Calculated properties

Q: What does DFT (PBE) give for ThCr2Si2-type ScCo2Si2?
A: The volume is 13.7 Å³ per atom.

Q: What does r2SCAN+U give for LiAgCr2O4 (space group P-3m1)?
A: The volume is 10.3 Å³ per atom.